Computed values

Calculations on the gas-phase reaction GeMe3(NHEt) → GeMe3(NH2) + C2H4 with transition-state theory on r2SCAN-D4//PBE0-D3(BJ) (remark: not checked against measurements) yield a log10 of the high-pressure-limit unimolecular rate constant k∞ in s⁻¹ at 200 °C of -15.5, a log10 of the high-pressure-limit unimolecular rate constant k∞ in s⁻¹ at 300 °C of -10.5 and a log10 of the high-pressure-limit unimolecular rate constant k∞ in s⁻¹ at 400 °C of -6.9.